orthorhombic CaH$_2$(100) grown on tetragonal CdSnP$_2$(110); r2SCAN+rVV10; work of separation 1.02 J/m²; shortest distance across 1.44 Å; interface dipole -1.15 eV
cubic Ag$_3$PO$_4$(110) grown on cubic CoAl$_2$O$_4$(110); r2SCAN+rVV10; work of separation 1.70 J/m²; shortest distance across 1.82 Å; interface dipole -1.10 eV
LaGaO3/KTaO3 on KTaO3(001); a dielectric-dependent hybrid + SOC; hole barrier from the first layer into the second 0.0592 eV; calculated first layer's gap 5.46 eV; calculated second layer's gap 3.77 eV
ordered MgTe$_{0.75}$Se$_{0.25}$ (P$\bar{4}$m2); HSE06; least vertical distance from the electrons' band to the next, near its edge, in HSE06, up to 5 eV 0.65 eV
cubic FeNi$_3$(100) grown on orthorhombic Ag$_2$BaSnS$_4$(001); r2SCAN+rVV10; shortest distance across 2.14 Å; interface dipole -0.0266 eV
orthorhombic GeS(100) grown on tetragonal ZrO$_2$(101), coincidence cell 2; r2SCAN+rVV10; work of separation 0.518 J/m²; shortest distance across 1.98 Å; interface dipole 0.349 eV
rhombohedral Sr$_2$NBr(10$\bar{1}$4)/tetragonal CuInSe$_2$(110) stack; r2SCAN+rVV10 with HSE06 band edges; valence offset (film less substrate) 0.373 eV; conduction offset (film less substrate) 2.51 eV
orthorhombic ZnAs(001) grown on orthorhombic Gd$_3$GaO$_6$(110); r2SCAN+rVV10; work of separation 1.24 J/m²; shortest distance across 1.99 Å; interface dipole 1.30 eV
cubic RhSi(110) grown on monoclinic La$_2$SiO$_5$(010); r2SCAN+rVV10; shortest distance across 1.70 Å; interface dipole 1.82 eV
rhombohedral NaTlO$_2$(10$\bar{1}$4) grown on cubic Ge(110); r2SCAN+rVV10; work of separation 1.70 J/m²; shortest distance across 1.73 Å; interface dipole -0.969 eV
tetragonal BaTe$_3$(100)/rhombohedral Ba$_3$Nb$_2$O$_8$(01$\bar{1}$2) stack; r2SCAN+rVV10 with HSE06 band edges; valence offset (film less substrate) 1.93 eV; conduction offset (film less substrate) -2.88 eV
amorphous Al0.5Si0.5O1.5N0.17 on GaN; dielectric-dependent PBE0 (remark: a learned potential made the glass); calculated insulator gap 7.49 eV
Ga$_4$Sc$_3$ (Immm); PBEsol; bulk modulus 85 GPa
cubic Mo(111)/orthorhombic BaSi$_2$O$_5$(100) stack; r2SCAN+rVV10 with HSE06 band edges (remark: this method failed a lab check: a barrier's change between two metals on one substrate); electron barrier 1.44 eV; hole barrier 5.24 eV
monoclinic MoTe$_2$(001) grown on TiSi$_2$(111) [Fddd]; r2SCAN+rVV10; work of separation 0.411 J/m²; shortest distance across 2.89 Å; contact potential 0.144 eV
I4/mmm Ca4Bi2O(001) on Pnna GeAsSe(001); r2SCAN+rVV10; work of separation 0.446 J/m²; shortest distance across 3.09 Å; interface dipole -0.133 eV
monoclinic Cu$_2$GeS$_3$(010) grown on cubic GeTe(110); r2SCAN+rVV10; work of separation 0.418 J/m²; shortest distance across 2.44 Å; interface dipole 0.249 eV
cubic Rh(111) grown on hexagonal Ti$_3$AlC$_2$(0001); r2SCAN+rVV10; work of separation 5.90 J/m²; shortest distance across 2.40 Å; contact potential 0.434 eV
tetragonal SrO$_2$(001)/trigonal Sm$_2$O$_2$S(0001) stack; r2SCAN+rVV10 with HSE06 band edges (remark: 4f levels left out); valence offset (film less substrate) -0.394 eV; conduction offset (film less substrate) 0.377 eV
PbZrO3/PbSnO3 on SrZrO3(001); a dielectric-dependent hybrid + SOC; hole barrier from the first layer into the second 0.346 eV; calculated first layer's gap 3.61 eV; calculated second layer's gap 3.03 eV
amorphous HfSiO$_4$ with a Ru$_3$W overlayer; r2SCAN (remark: a learned potential made the glass); work function of the parted electrode 4.33 eV; unrelaxed work of separation 1.23 J/m²
Aurivillius-phase Nb$_2$Bi$_2$SrO$_9$ (Cmc2$_1$); r2SCAN; smallest cell that fits Ge(001) within 2% 32 Å²; strain at the best simple match to Ge(001) 1.8 %
hexagonal Re(0001) grown on cubic CaS(100), coincidence cell 2; r2SCAN+rVV10; shortest distance across 2.62 Å; interface dipole 2.52 eV
Al$_2$Pt$_2$Sr (I4/mmm); r2SCAN; volume 20 Å³/atom
BiSr on amorphous HfO2; r2SCAN (remark: a learned potential made the glass); work function of the parted electrode 2.64 eV; unrelaxed work of separation 1.74 J/m²
6H SiC(0001)B/tetragonal HfO$_2$(101) stack; r2SCAN+rVV10 with HSE06 band edges; valence offset (film less substrate) 1.78 eV; conduction offset (film less substrate) -1.61 eV
I4/mmm In(001) on Pm-3m Sr3SnO(100); r2SCAN+rVV10; work of separation 1.25 J/m²; shortest distance across 3.19 Å; contact potential 0.974 eV
monoclinic YTaO$_4$(001) grown on orthorhombic BaI$_2$(100); r2SCAN+rVV10; work of separation 0.726 J/m²; shortest distance across 2.73 Å; interface dipole -0.727 eV
tetragonal In(110) grown on cubic CaTe(100); r2SCAN+rVV10; shortest distance across 3.09 Å; interface dipole 0.468 eV
tetragonal TiAl$_3$(112) grown on orthorhombic TlF(100); r2SCAN+rVV10; shortest distance across 2.86 Å; interface dipole 0.857 eV
hexagonal LaSeF(0001) grown on hexagonal GaS(0001); r2SCAN+rVV10; work of separation 0.161 J/m²; shortest distance across 2.81 Å; interface dipole 0.0743 eV
trigonal Sb$_2$Te(0001) grown on tetragonal HfH$_2$(101); r2SCAN+rVV10; work of separation 0.889 J/m²; shortest distance across 2.46 Å; contact potential 0.721 eV